We ran r²SCAN+rVV10 on monoclinic Sr2Zn2Sb3 (#12) and found that its closest Zn–Sb contact distance is 2.69 Å and its closest Sr–Sb contact distance is 3.27 Å.
We ran DFT (r2SCAN) on hexagonal Ti3RhC2 (#194) and found that its closest Ti–C contact distance is 2.09 Å and its closest Ti–Rh contact distance is 2.68 Å.